Calculated properties

r2SCAN gives the (010) facet of beta-Zn2P2O7 (top layer Zn, then 2 O, from the bulk band edges) an electron affinity χ of 2.61 eV.